Simulation summary

elementary step CH3OH* → CH3* + OH* over Mo(321) at a PhEt precoverage of 1.2 per nm², 1.67 nm² cell, PhEt: ethylbenzene | rev-vdW-DF2 | stretched C-O bond length in the TS geometry (bond breaking): 1.83 Å | abs(ν_imag) at the TS, rigid slab: 526 cm⁻¹ | q_Bader(ads) at the TS: -0.38 e | zero-point energy correction to the forward activation energy: -0.14 eV
the reaction OC(O)CFO* → CFC(O)O* + O* on Ir(100) | rev-vdW-DF2 | stretched C-O bond length in the TS geometry (bond breaking): 1.94 Å | abs(ν_imag) at the TS, rigid slab: 362 cm⁻¹ | q_Bader(ads) at the TS: -1.16 e | zero-point energy correction to the forward activation energy: -0.08 eV
surface reaction CH3CCHC(CH3)O_ads → CH3CCHCCH3_ads + O_ads on CoSi2(110), Co/Si termination | rev-vdW-DF2 | stretched C-O bond length in the TS geometry (bond breaking): 1.80 Å | abs(ν_imag) at the TS, rigid slab: 320 cm⁻¹ | q_Bader(ads) at the TS: -2.69 e | zero-point energy correction to the forward activation energy: -0.10 eV
the reaction CH3CH(CH3)O* → CH3CHCH3* + O* on Si/Ti-terminated C54-TiSi2(131) (axes a < b < c) | rev-vdW-DF2 | stretched C-O bond length in the TS geometry (bond breaking): 2.18 Å | abs(ν_imag) at the TS, rigid slab: 95 cm⁻¹ | q_Bader(ads) at the TS: -1.23 e | zero-point energy correction to the forward activation energy: -0.14 eV